Zr4Ru7Ge6 (space group Im-3m), neutral Ru vacancy (12-fold site), 34-atom cell, from the pure elements by HSE06 (remark: doubtful: it includes the strain energy of another functional's geometry) => energy of formation 2.49 eV
TaNb4W5 (space group P4/mmm), neutral Nb-on-W antisite (site 2 of 3), 40-atom cell, from the pure elements by MACE-MPA-0 (machine-learned potential) => energy of formation 0.19 eV
tetragonal Al3InAs2Sb2 (space group #115), neutral As-on-Al antisite (As_Al) (next to 2 As and 2 Sb), 32-atom supercell, referenced to the pure elements by r2SCAN => energy of formation 2.04 eV
tetragonal GaRh6V (space group #123), neutral Rh-site vacancy (v_Rh) (next to 8 Rh and 4 V), 32-atom supercell, referenced to the pure elements by r2SCAN+SOC => energy of formation 2.33 eV
hexagonal Cr2W2CN3 (space group #187), neutral C self-interstitial (C_i), 32-atom supercell, referenced to the pure elements by TM (remark: doubtful: it includes the strain energy of another functional's geometry) => energy of formation 3.29 eV
Ta4Nb4AsP7 (space group Cm), neutral Nb vacancy (site 4 of 4), 32-atom cell, from the pure elements by HSE06 (remark: doubtful: it includes the strain energy of another functional's geometry) => energy of formation 5.28 eV
tetragonal Ga4Pt3IrSr2 (space group #115), neutral Ga-site vacancy (V_Ga) (site 3 of 3), 30-atom supercell, referenced to the pure elements by r2SCAN+D3(BJ)+SOC (remark: doubtful: it includes the strain energy of another functional's geometry) => energy of formation 2.66 eV
monoclinic NiPt2Y3 (space group #11), neutral Pt-on-Ni antisite (Pt_Ni), 24-atom supercell, referenced to the pure elements by r2SCAN+rVV10 => energy of formation -1.85 eV